Calculated properties

compound & symmetry & case & functional & remark & result \\
\hline
wurtzite cadmium oxide & - & [11-20] axis strained uniaxially by -1% & AM05 & - & lowest Γ-point phonon frequency excluding acoustic modes (imaginary reported as negative) 55.43 1/cm \\
zinc mercury telluride (ZnHg₂Te₃) & Cmc2₁ & - & Stillinger-Weber (force field) & - & lowest Γ-point phonon frequency excluding acoustic modes (imaginary reported as negative) 42.56 1/cm \\
sodium beryllium arsenide (NaBeAs) & P6₃/mmc & biaxially strained by -2% in the (10-10) plane & GGA-PBEsol & - & lowest Γ-point phonon frequency excluding acoustic modes (imaginary reported as negative) 70.85 1/cm; average high-frequency dielectric constant 8.455; static refractive index n(0) averaged over directions 2.908 \\
strontium copper gold antimonide (Sr₄CuAuSb₂) & P4/mmm & - & MACE-MPA-0 (machine-learned potential) & - & lowest Γ-point phonon frequency excluding acoustic modes (imaginary reported as negative) 44.87 1/cm \\
In4BiTe3 & I4/mmm & - & PET-MAD-S 1.6 (machine-learned potential) & - & lowest Γ-point phonon frequency excluding acoustic modes (imaginary reported as negative) 26.22 1/cm \\
Mo2IrO6 & P-3m1 & - & GGA-PBEsol & not the ground state & lowest Γ-point phonon frequency excluding acoustic modes (imaginary reported as negative) 147.0 1/cm \\
HfS₂ (hafnium disulfide) & - & ultrathin sheet & GGA-PBEsol & - & lowest Γ-point phonon frequency excluding acoustic modes (imaginary reported as negative) 155.9 1/cm \\
intermetallic Fe₅Al₃ & Cmmm & - & PET-OMat-S (machine-learned potential) & - & lowest Γ-point phonon frequency excluding acoustic modes (imaginary reported as negative) 109.5 1/cm \\
intermetallic Ta₇Ru & Im-3m & - & HSE12s & - & lowest Γ-point phonon frequency excluding acoustic modes (imaginary reported as negative) 74.72 1/cm \\
scandium iron oxide (Sc₃FeO₆) & Cmc2₁ & - & PET-OMat-S (machine-learned potential) & not the ground state & lowest Γ-point phonon frequency excluding acoustic modes (imaginary reported as negative) 90.99 1/cm \\
intermetallic MgCu₅Sn & P4/mmm & - & rVV10 & - & lowest Γ-point phonon frequency excluding acoustic modes (imaginary reported as negative) 72.97 1/cm \\
intermetallic Sc₂CuAl₃ & P3m1 & - & PET-OMAD-S (machine-learned potential) & - & lowest Γ-point phonon frequency excluding acoustic modes (imaginary reported as negative) 126.0 1/cm \\
Ca₂NCl (calcium nitride chloride) & R-3m & - & vdW-DF2 & - & lowest Γ-point phonon frequency excluding acoustic modes (imaginary reported as negative) 122.0 1/cm \\
intermetallic AuPdCo₆In₄ & P3m1 & - & MACE-MPA-0 (machine-learned potential) & - & lowest Γ-point phonon frequency excluding acoustic modes (imaginary reported as negative) 32.68 1/cm \\
Bi₂Sc₂Sb₂Se₉ & Cm & - & PET-OMAD-S+D3(BJ) (machine-learned potential) & - & lowest Γ-point phonon frequency excluding acoustic modes (imaginary reported as negative) 45.70 1/cm \\
C14N2H6SeS & P1 & at 3 GPa & r²SCAN+D3(BJ) & - & lowest Γ-point phonon frequency excluding acoustic modes (imaginary reported as negative) 62.25 1/cm \\
intermetallic WMoRuNi & Pmm2 & - & GGA-PBEsol & - & lowest Γ-point phonon frequency excluding acoustic modes (imaginary reported as negative) 74.70 1/cm \\
Hf4InGe & Cmmm & - & PET-MAD-S 1.6 (machine-learned potential) & - & lowest Γ-point phonon frequency excluding acoustic modes (imaginary reported as negative) 62.37 1/cm \\
strontium silver telluride (SrAg₂Te₂) & I4/mmm & - & MACE-MPA-0 (machine-learned potential) & - & lowest Γ-point phonon frequency excluding acoustic modes (imaginary reported as negative) 50.13 1/cm \\
intermetallic Au₄Cu₃Li & I4/mmm & - & MACE-MPA-0 (machine-learned potential) & - & lowest Γ-point phonon frequency excluding acoustic modes (imaginary reported as negative) 64.79 1/cm \\
ZrPo & P6₃/mmc & - & GGA-PBEsol & - & lowest Γ-point phonon frequency excluding acoustic modes (imaginary reported as negative) 93.36 1/cm \\
ZrLaSbO₆ & P312 & - & r2SCAN meta-GGA & - & lowest Γ-point phonon frequency excluding acoustic modes (imaginary reported as negative) 97.28 1/cm \\
intermetallic Hf₃Mn₅Zn₂ & Amm2 & - & PET-OMat-S (machine-learned potential) & - & lowest Γ-point phonon frequency excluding acoustic modes (imaginary reported as negative) 45.95 1/cm \\
CoAgSn2 & P-3m1 & - & vdW-DF & - & lowest Γ-point phonon frequency excluding acoustic modes (imaginary reported as negative) 87.61 1/cm \\